DFT results

single Nb atom on freestanding pristine hexagonal bilayer SiO2, TS for passing through the sheet
functional: r²SCAN+rVV10
energy penalty for distorting the sheet: 0.46 eV

single Bi atom on freestanding 1T-PtS2 monolayer with two S vacancies at nearest sites on opposite faces, TS for passing through the sheet
functional: r²SCAN+rVV10
energy penalty for distorting the sheet: 3.51 eV